Calculated properties

With r²SCAN, we obtain for In2PAs in P3m1 an electronic density of states near the Fermi level (within about 0.4 eV) of 0.346 states/eV per atom.

Calculations on CuAgSrSi2 in I-4m2 with r²SCAN+rVV10+SOC yield an electronic density of states near the Fermi level (within about 0.4 eV) of 0.308 states/eV per atom.

With GGA-PBEsol, we obtain for a neutral O vacancy (site 1 of 3) in RbO4Br in Pnma (48-atom cell, from the pure elements) an E_f of -0.48 eV.

Calculations on Rh6LaSe8 in R-3 with r²SCAN+SOC yield an electronic density of states near the Fermi level (within about 0.4 eV) of 0.425 states/eV per atom.

Calculations on the Ti_{Mo} defect (site 1 of 2) in alpha-MoNiO4 (1-in-4 replacement) with r²SCAN+rVV10 yield a total spin moment m_s of the cell of 6 Bohr magnetons and a maximum local spin moment of 1.622 Bohr magnetons.

With GGA-PBEsol, we obtain for the neutral V_{Mg} defect in Fe3MgC in Pm-3m (calculated in a cell of 35 atoms) a mean outward displacement of first-shell atoms from the defect site of -0.047 Å and a maximum host-atom displacement of 0.047 Å.

With HSE06+D3(BJ), we obtain for the Cl_{S} defect (site 3 of 3) in Mo3TaS6Se2 in P-6m2 (1-in-18 replacement) an electronic density of states near the Fermi level (within about 0.4 eV) of 0.257 states/eV per atom.

With HSE, we obtain for 2H-NbS2 in P63/mmc an electronic density of states near the Fermi level (within about 0.4 eV) of 0.608 states/eV per atom.